the reaction HCOOH* → HCO* + OH* on Ru(10-15) precovered with 1.2 chd per nm², 1.69 nm² cell, chd: 1,3-cyclohexadiene; harmonic transition-state theory on RPBE//rev-vdW-DF2; log10 kf(200 °C) in s⁻¹: 9.4; log10 kf(300 °C) in s⁻¹: 10.1; log10 kf(400 °C) in s⁻¹: 10.6; log10 kb (s⁻¹ per site, unit coverages) at 300 °C: 6.9